[PET-OMat-S (machine-learned potential)] Zr2NiIn [P4/mmm]: elastic constant C44 = 35.00 GPa, Poisson's ratio (Voigt–Reuss–Hill average) = 0.386, aggregate compressional wave velocity V_P = 4.248 km/s, polycrystalline shear wave velocity = 1.833 km/s, θ_D^el = 230.0 K
[MACE-MPA-0 (machine-learned potential)] Ag6InSn [P-6m2]: elastic constant C44 = 19.69 GPa, Poisson's ratio (Voigt–Reuss–Hill average) = 0.361, aggregate compressional wave velocity V_P = 3.077 km/s, polycrystalline shear wave velocity = 1.433 km/s, θ_D^el = 179.3 K
[MACE-MPA-0 (machine-learned potential)] CsRbCdZrO4 [I-4]: elastic constant C44 = 8.62 GPa, max. Γ phonon freq. (computed cell) = 706.1 cm⁻¹, Poisson's ratio (Voigt–Reuss–Hill average) = 0.386, aggregate compressional wave velocity V_P = 3.106 km/s, polycrystalline shear wave velocity = 1.337 km/s, θ_D^el = 158.6 K
[Stillinger-Weber (force field)] HgCdSTe [R3m]: elastic constant C44 = 20.09 GPa, Poisson's ratio (Voigt–Reuss–Hill average) = 0.317, aggregate compressional wave velocity V_P = 3.386 km/s, polycrystalline shear wave velocity = 1.754 km/s, θ_D^el = 190.1 K